Calculated properties

crystal, symmetry, theory, ΔE_f [eV/atom]
La2Ca3Sb3O14, C2/m, r2SCAN, -2.6
Fe2Zn4O7, P2/m, r²SCAN+U, -1.6
Tl2Ca(CN2)2, P-3m1, r²SCAN+rVV10, -0.4
GaCo6Fe5, Immm, r2SCAN, -0.2
NbWB, Fmmm, r2SCAN, -0.4
Sr6Zn3Ga2Sn2Se16, I213, r²SCAN+rVV10, -1.4
ThCr2Si2-type Co2SrSi2, -, r2SCAN, -0.5
ZnCs2GeSe4, C2, r2SCAN, -1.0
Al3Hf7B20, P6/mmm, r2SCAN, -0.7
InFeLa2O6, P21/c, HSE06, -2.6
AgKGeF6, P312, HSE06, -2.4
Zr6GeN2Te, Pmmn, PBEsol, -1.3
K3HgInS4, P212121, r2SCAN, -1.1
Mn3Ge5, P-4n2, r2SCAN, 0.0
TiZr2Si2, P4/mbm, r2SCAN, -0.9
BeCu4, P21/m, r2SCAN, 0.0